{"formula": "Ti2Pd3Mg2O12", "sg": "No. 2", "xc": "r²SCANh", "calculated band gap [eV]": 2.7}
{"formula": "BiNa2KO4", "sg": "No. 13", "xc": "QSGW", "calculated band gap [eV]": 4.5}
{"formula": "MgRu", "sg": "P41", "xc": "r2SCAN meta-GGA", "calculated band gap [eV]": 0.0}
{"formula": "In2Sc4O9", "sg": "No. 165", "xc": "HSE06 hybrid DFT", "calculated band gap [eV]": 5.4}
{"formula": "Ba5YO6", "sg": "C2/m", "xc": "r2SCAN meta-GGA", "calculated band gap [eV]": 0.0}
{"formula": "Fe2OCl4", "sg": "No. 12", "xc": "r²SCAN+U+rVV10", "calculated band gap [eV]": 2.0}
{"formula": "Nb2Ag2S5", "sg": "No. 62", "xc": "r²SCAN+rVV10", "calculated band gap [eV]": 0.3}
{"formula": "monoclinic indium vanadate", "sg": "No. 12", "xc": "DD-RSH-CAM with spin-orbit coupling", "calculated band gap [eV]": 6.3}